Simulation summary

LDA run on Li2SiTe3 (space group Cc, #9) finished: computed E_g (direct) = 1.601 eV